First-principles data

PBE0 run on hexagonal ordered Mo0.5W0.5N2 (P-6m2, no. 187) finished: calculated minimum vertical band gap = 1.964 eV